Q: What does r2SCAN+rVV10 give for tetragonal RbCaAs [#129] (evaluated at temperature T = 300 K)?
A: The lattice contribution to the thermal conductivity parallel to a is 2.2 W/m·K, the LTC along the b-axis is 2.2 W/m·K and the κph ∥ c is 1.1 W/m·K.